{"compound": "interstitially incorporated Ir in amorphous Y2Si2O7", "system": "q = +3, average of the lowest-energy sites of the cells", "method": "r2SCAN", "remark": "a learned potential made the glass", "Ir Bader charge [e]": 1.40, "total magnetization [μB]": 0.0}